Compound; Symmetry; Method; Mean atomic volume [Å³/atom]
In₄GeSe₄; No. 205; r2SCAN+rVV10; 27.6